Computed values

A neutral Zn vacancy (site 4 of 7) in MgZn7O8 (space group P3m1) (48-atom cell, from the pure elements) was studied in revPBE (remark: doubtful: it includes the strain energy of another functional's geometry), where its formation enthalpy equals 5.71 eV.
A neutral Ni vacancy (next to 3 Au, 2 Bi, 3 In and 3 Ni) in Ni2AuInBi (space group P3m1) (30-atom cell, from the pure elements) was studied in PBEsol, where its formation enthalpy equals -0.04 eV.
the Al2InBSb4(11-20) surface (space group R3m, No. 160) (film thickness 10.5 Å) was studied in PBE, where its electron affinity (EA) equals 4.14 eV.
A (001)-cut slab of MgSiO3 (slab thickness of about 7 Å) was studied in PBE, where its IP equals 6.65 eV.
Within PBEsol, Fe2CoPd (space group P4/mmm) is found to have a density of states within about 0.2 eV of the Fermi energy of 0.727 states/eV per atom, a Fermi-surface average of v_F of 3.384 10⁵ m/s, a spin polarisation of the electronic states near the Fermi level of -59.45 % and a maximum spin magnetic moment on a single atom of 2.796 μB.
the InMg5(10-10) surface (space group P-62m, No. 189) (film thickness 14.4 Å) was studied in r²SCAN (remark: doubtful: it includes the strain energy of another functional's geometry), where its surface energy γ equals 0.80 J m⁻².
Within LDA, a sheet of SrFI (space group P4/nmm) (1 layer) is found to have an electron effective mass m* of 0.32 m0.
Br_O (next to 2 Ta) in NbTaO5 (space group Pm, No. 6) (substitution level 1/20) was studied in PBE, where its calculated widest gap in the density of states around E_F equals 1.827 eV and its calculated electronic gap between occupied and empty levels equals 0.000 eV.
V_Si^{0} in Ti3C2Si MAX phase (cell size N_atoms = 48) was studied in PBEsol, where its mean outward NN displacement Δr around the defect equals -0.003 Å and its maximum host-atom displacement equals 0.149 Å.
the Sn2Nb(0 1 0) surface (space group Fddd, No. 70) (film thickness 9.8 Å) was studied in PBE (remark: doubtful: it includes the strain energy of another functional's geometry), where its surface energy γ equals 1.08 J m⁻².
A (1 1 0)-oriented surface of cubic diamond (C) (hydrogen-terminated film, 6.3 Å thick) was studied in PBE, where its surface energy referenced to the bulk and molecular H2 equals -0.806 J m⁻².
InScN2 (space group R-3m, No. 166) was studied in PBEsol, where its a-axis lattice constant equals 3.248 Å and its unit-cell edge length c equals 15.55 Å.
Within PBE, Ge_Al in AlInMn (space group Fmmm, No. 69) (12.5% Ge-doped) is found to have a density of states within about 0.4 eV of the Fermi energy of 0.581 states/eV per atom, a spin polarisation of the electronic states near the Fermi level of -16.47 %, a net μ_spin per cell of 14.42 μB and a maximum spin magnetic moment on a single atom of 2.293 μB.
the CuIrBeLi(1 1 0) surface (space group F-43m, No. 216) (film thickness 3.9 Å) was studied in r²SCAN (remark: doubtful), where its density of states within about 0.2 eV of the Fermi energy equals 0.339 states/eV per atom.
the Bi2In2Eu(10-10) surface (space group P-3m1, No. 164) (film thickness 9.2 Å) was studied in PBEsol, where its net magnetic moment μ equals 1.41 μ_B/atom.
Within r²SCAN, HfNbTiGeO8 (space group P222) is found to have a net magnetic moment μ of 0.08 μ_B/atom.